Simulation summary

1. gaseous Hf(OSiH2OSiH2OSiH2(cyclo[C(CH3)CHCHCHCH]))(MeCp)(CH3)2: ωB97X-D3(BJ) electric dipole magnitude 1.34 D
2. gaseous SiH2(N(CH3)2)(OH): ωB97X-D3(BJ) electric dipole magnitude 2.10 D
3. gaseous Ir(chd)Br, chd: 1,3-cyclohexadiene: ωB97X-D3(BJ) electric dipole magnitude 4.64 D
4. gaseous Nb((CH3)3CNH)Br4: ωB97X-D3(BJ) electric dipole magnitude 5.22 D
5. gaseous Ru(acac)2I, acac: acetylacetonate: ωB97X-D3(BJ) electric dipole magnitude 2.47 D
6. gaseous Ga(C8H7F3NO2)3 (C8H7F3NO2 has SMILES Cc1nc(C=C([O-])C(F)(F)F)oc1C), from the crystal with space group Pbca, 8 formula units per primitive cell, hypothetical packing copied from the Al analogue: rev-vdW-DF2 magnitude of the molecular dipole 9.10 D, average length of the Ga–O bonds 1.981 Å, average length of the Ga–N bonds 2.074 Å
7. gaseous IrH(CH3O)(hfac)(CO)2, hfac: hexafluoroacetylacetonate: ωB97X-D3(BJ) electric dipole magnitude 2.73 D
8. gaseous PtH(CH3)2Br(CO): ωB97X-D3(BJ) (remark: a species has a lower, rearranged form) electric dipole magnitude 4.58 D
9. gaseous Ru(NH2NH)(OH)F4: ωB97X-D3(BJ) (remark: spin-contaminated) electric dipole magnitude 7.23 D
10. gaseous Mo(acac)3, name: tris(acetylacetonato)molybdenum: ωB97M-V without VV10//ωB97X-D3(BJ) permanent dipole moment (PDM) 0.03 D
11. gaseous Ru(C2H5)I(CO)3: ωB97X-D3(BJ) electric dipole magnitude 4.37 D
12. gaseous NbH3CpCl: ωB97X-D3(BJ) electric dipole magnitude 3.95 D
13. gaseous Fe(C9H11O)(C5H5) (C9H11O has SMILES CCCC([O-])=C1C=CC=C1), from the P212121 crystal, 4 f.u. per primitive cell: rev-vdW-DF2 magnitude of the molecular dipole 3.34 D, harmonic wavenumber of the lowest-frequency vibrational mode 36 cm⁻¹, average length of the Fe–C bonds 2.035 Å
14. gaseous Ti(SiClF2)CpCl2: ωB97X-D3(BJ) electric dipole magnitude 5.76 D
15. gaseous VO(NH2NH)Cl2: ωB97X-D3(BJ) electric dipole magnitude 6.15 D
16. gaseous Dy(thd)3(bipy), from the crystal with space group P-1, 2 formula units per primitive cell: rev-vdW-DF2 magnitude of the molecular dipole 6.32 D, harmonic wavenumber of the lowest-frequency vibrational mode 14 cm⁻¹, average length of the Dy–O bonds 2.304 Å, average length of the Dy–N bonds 2.568 Å
17. gaseous Rh(OH)Cl2: ωB97X-D3(BJ) (remark: a ground state's spin is unsure) electric dipole magnitude 1.83 D
18. gaseous Mg(SiMe3)Cl, name: chloro(trimethylsilyl)magnesium: ωB97M-V without VV10//ωB97X-D3(BJ) permanent dipole moment (PDM) 2.99 D
19. gaseous Gd(bipy)(hfac)3, from the crystal with space group P-1, 4 formula units per primitive cell, hypothetical packing copied from the Tb analogue, an ordered model of a disordered crystal: rev-vdW-DF2 magnitude of the molecular dipole 10.62 D, average length of the Gd–O bonds 2.350 Å, average length of the Gd–N bonds 2.542 Å
20. gaseous MoH(OSi(OSiH3)3)(MeCp)(CO)(NO): ωB97X-D3(BJ) electric dipole magnitude 5.42 D
21. gaseous IrH(acac)2, acac: acetylacetonate: ωB97X-D3(BJ) electric dipole magnitude 0.65 D
22. gaseous InI: ωB97X-D3(BJ) electric dipole magnitude 3.19 D
23. gaseous RhF4I2: ωB97X-D3(BJ) (remark: a species has a lower, rearranged form) electric dipole magnitude 0.02 D
24. gaseous Ga(CH3CH2O)(C2H5)2: ωB97X-D3(BJ) electric dipole magnitude 1.60 D